Formula  Space group  Case  Functional  Theoretical band gap [eV]
nitrogen dioxide  R3m  start: HSE06  GW (G0W0 from HSE06)  3.96
cesium cadmium triiodide  P-1  -  HSE06  4.12
PaB4  P4/mbm  -  r²SCAN  0.00
CaAl2Ge2  P-3m1  -  r²SCAN  0.00